Calculated properties

Q: What does r2SCAN+SOC give for the lutetium cobalt germanide LuCo2Ge2 (space group I4/mmm)?
A: The near-Fermi-level density of states (DOS, window half-width ≈ 0.4 eV) is 0.549 states/eV per atom.

Q: What does SevenNet-0 (machine-learned potential) give for MnFe3PtNi3 (space group P4mm)?
A: The V/N is 12.1 A^3/atom.

Q: What does r2SCAN give for Se substituting for P in In2PSb (space group P3m1) (1 in 9)?
A: The near-Fermi-level density of states (DOS, window half-width ≈ 0.4 eV) is 0.143 states/eV per atom.

Task: estimate the PBEsol+D3(BJ) result for a neutral P vacancy (next to 1 Ga and 3 In) in In2GaAlP4 (space group Pc) (32-atom cell, from the pure elements) (remark: doubtful: it includes the strain energy of another functional's geometry).
Answer: ΔE_f 2.14 eV

Task: estimate the SOGGA result for Sn substituting for Sb (3-fold site) in BaSb3 (space group C2/m) (1 in 24).
Answer: near-Fermi-level density of states (DOS, window half-width ≈ 0.4 eV) 0.256 states/eV per atom

Task: estimate the PBEsol result for the (010) surface of Ce2Ni2Sn (space group Immm) (8.6 Å film).
Answer: average nearest-neighbor distance 2.574 Å, vertical distance between the film's topmost and bottommost nuclei 7.182 Å and minimum interatomic distance 2.274 Å

Q: What does r2SCAN give for the (010) surface of Ag3AuS2 (space group Ibam) (6.3 Å film)?
A: The ionization potential is 5.23 eV.

Q: What does SevenNet-l3i5 (machine-learned potential) give for a neutral Zr vacancy (13-fold site) in Zr6CoAs2 (space group P31m) (27-atom cell, from the pure elements)?
A: The ΔE_f is 2.14 eV.

Q: What does PBEsol give for the (10-10) surface plane of Ti-Co compound Ti5Co (space group P6_3/mmc) (t_film = 9.4 Å)?
A: The workfunction is 3.89 eV.

Q: What does MS-PBEl give for the (001) surface plane of Ta-Nb-W compound Ta5NbW6 (space group Immm) (t_film = 20.4 Å)?
A: The near-Fermi-level density of states (DOS, window half-width ≈ 0.2 eV) is 0.776 states/eV per atom.

Q: What does LDA give for the (11-20) surface plane of Mg-Ni-In compound Mg3Ni2In2 (space group R-3m) (t_film = 11.2 Å)?
A: The near-Fermi-level density of states (DOS, window half-width ≈ 0.2 eV) is 0.454 states/eV per atom.

Q: What does HSE12 give for the Co-Pt-Pd compound CoPt2Pd (space group R-3m)?
A: The magnetization M is 0.79 μ_B/atom.